{"formula": "reaction Al(C2H5)3(g) + Rh(CH2CHCH2)(CO)2(g) → RhAl(s) + CH3CHCH2(g) + 3 C2H4(g) + 2 CO(g) + H2(g)", "xc": "RPBE//rev-vdW-DF2", "remark": "this method missed its lab check, putting depositions too far uphill", "ZPE-uncorrected reaction energy (electronic energies only) [eV]": 0.95, "ΔrG at 200 °C, pi = 1 bar for every gas [eV]": -2.63, "ΔrG at 300 °C, pi = 1 bar for every gas [eV]": -3.28, "ΔrG at 400 °C, pi = 1 bar for every gas [eV]": -3.93}
{"formula": "RuCl₄(g) + 2/3 B₂H₆(g) → Ru(s) + 4/3 BCl₃(g) + 2 H₂(g)", "xc": "rev-vdW-DF2", "remark": "this method missed its lab check, putting depositions too far uphill", "ZPE-uncorrected reaction energy (electronic energies only) [eV]": -3.78, "ΔrG at 200 °C, pi = 1 bar for every gas [eV]": -4.81, "ΔrG at 300 °C, pi = 1 bar for every gas [eV]": -4.98, "ΔrG at 400 °C, pi = 1 bar for every gas [eV]": -5.14}
{"formula": "IrF₆(g) + 3/2 CH₃OH(g) → Ir(s) + 3/2 CO(g) + 6 HF(g)", "xc": "r2SCAN+rVV10//rev-vdW-DF2", "remark": "this method missed its lab check, putting depositions too far uphill", "ZPE-uncorrected reaction energy (electronic energies only) [eV]": -3.21, "ΔrG at 200 °C, pi = 1 bar for every gas [eV]": -6.86, "ΔrG at 300 °C, pi = 1 bar for every gas [eV]": -7.55, "ΔrG at 400 °C, pi = 1 bar for every gas [eV]": -8.25}
{"formula": "reaction Mo(acac)3(g) + 9/4 Zn(C2H5)2(g) → Mo(s) + 9/4 Zn(g) + 9/4 CHCCCH(g) + 9/2 C2H4(g) + 6 CO(g) + 21/2 H2(g)", "case": "acac: acetylacetonate", "xc": "rev-vdW-DF2", "remark": "this method missed its lab check, putting depositions too far uphill", "ZPE-uncorrected reaction energy (electronic energies only) [eV]": 25.53, "ΔrG at 200 °C, pi = 1 bar for every gas [eV]": 7.75, "ΔrG at 300 °C, pi = 1 bar for every gas [eV]": 4.66, "ΔrG at 400 °C, pi = 1 bar for every gas [eV]": 1.57}
{"formula": "the reaction NbI5(g) + Si2Cl6(g) + 11/2 H2(g) → NbSi2(s) + 6 HCl(g) + 5 HI(g)", "xc": "optB88-vdW//rev-vdW-DF2", "remark": "this method missed its lab check, putting depositions too far uphill", "ZPE-uncorrected reaction energy (electronic energies only) [eV]": 6.91, "ΔrG at 200 °C, pi = 1 bar for every gas [eV]": 4.21, "ΔrG at 300 °C, pi = 1 bar for every gas [eV]": 3.69, "ΔrG at 400 °C, pi = 1 bar for every gas [eV]": 3.17}
{"formula": "reaction Ni(CH2CHCH2)Cp(g) + AlI3(g) → NiAl(s) + 8/5 CpH(g) + 13/10 I2(g) + 2/5 HI(g)", "xc": "r2SCAN+rVV10//rev-vdW-DF2", "remark": "this method missed its lab check, putting depositions too far uphill", "ZPE-uncorrected reaction energy (electronic energies only) [eV]": 1.54, "ΔrG at 200 °C, pi = 1 bar for every gas [eV]": 0.72, "ΔrG at 300 °C, pi = 1 bar for every gas [eV]": 0.57, "ΔrG at 400 °C, pi = 1 bar for every gas [eV]": 0.42}
{"formula": "reaction Ru(chd)(CO)3(g) + 3 [AlH(CH3)2]2(g) → RuAl6(s) + chd(g) + 3 CO(g) + 6 CH3(g) + 6 CH4(g)", "case": "chd: 1,3-cyclohexadiene", "xc": "RPBE//rev-vdW-DF2", "remark": "this method missed its lab check, putting depositions too far uphill", "ZPE-uncorrected reaction energy (electronic energies only) [eV]": 7.62, "ΔrG at 200 °C, pi = 1 bar for every gas [eV]": -0.05, "ΔrG at 300 °C, pi = 1 bar for every gas [eV]": -1.56, "ΔrG at 400 °C, pi = 1 bar for every gas [eV]": -3.04}
{"formula": "reaction 3 Mo(PF3)6(g) + 1/3 Si3H8(g) → Mo3Si(s) + 18 PF3(g) + 4/3 H2(g)", "xc": "rev-vdW-DF2", "remark": "this method missed its lab check, putting depositions too far uphill", "ZPE-uncorrected reaction energy (electronic energies only) [eV]": 7.67, "ΔrG at 200 °C, pi = 1 bar for every gas [eV]": -5.99, "ΔrG at 300 °C, pi = 1 bar for every gas [eV]": -8.55, "ΔrG at 400 °C, pi = 1 bar for every gas [eV]": -11.07}
{"formula": "the reaction 1/2 [RhCl3]2(g) + 3 SiH2Cl2(g) → Rh(s) + 3 SiHCl3(g) + 3/2 H2(g)", "xc": "r2SCAN+rVV10//rev-vdW-DF2", "remark": "this method missed its lab check, putting depositions too far uphill", "ZPE-uncorrected reaction energy (electronic energies only) [eV]": -4.25, "ΔrG at 200 °C, pi = 1 bar for every gas [eV]": -4.61, "ΔrG at 300 °C, pi = 1 bar for every gas [eV]": -4.67, "ΔrG at 400 °C, pi = 1 bar for every gas [eV]": -4.73}
{"formula": "reaction 1/2 [NiCl2]2(g) + 5/2 SiH3N(CH3)2(g) → NiSi2(s) + 1/2 SiCl4(g) + 5/2 HN(CH3)2(g) + 5/2 H2(g)", "xc": "RPBE//rev-vdW-DF2", "remark": "this method missed its lab check, putting depositions too far uphill", "ZPE-uncorrected reaction energy (electronic energies only) [eV]": -2.81, "ΔrG at 200 °C, pi = 1 bar for every gas [eV]": -3.77, "ΔrG at 300 °C, pi = 1 bar for every gas [eV]": -3.99, "ΔrG at 400 °C, pi = 1 bar for every gas [eV]": -4.20}
{"formula": "the reaction Ni(PF3)4(g) + SiH4(g) → NiSi(s) + 4 PF3(g) + 2 H2(g)", "xc": "r2SCAN+rVV10//rev-vdW-DF2", "remark": "this method missed its lab check, putting depositions too far uphill", "ZPE-uncorrected reaction energy (electronic energies only) [eV]": 1.50, "ΔrG at 200 °C, pi = 1 bar for every gas [eV]": -1.52, "ΔrG at 300 °C, pi = 1 bar for every gas [eV]": -2.09, "ΔrG at 400 °C, pi = 1 bar for every gas [eV]": -2.64}
{"formula": "reaction 2 Ir(CH2CHCH2)(CO)3(g) + 9 Al(CH3)3(g) → Ir2Al9(s) + 33/2 C2H2(g) + 6 CO(g) + 29 H2(g)", "xc": "rev-vdW-DF2", "remark": "this method missed its lab check, putting depositions too far uphill", "ZPE-uncorrected reaction energy (electronic energies only) [eV]": 47.61, "ΔrG at 200 °C, pi = 1 bar for every gas [eV]": 18.80, "ΔrG at 300 °C, pi = 1 bar for every gas [eV]": 14.06, "ΔrG at 400 °C, pi = 1 bar for every gas [eV]": 9.26}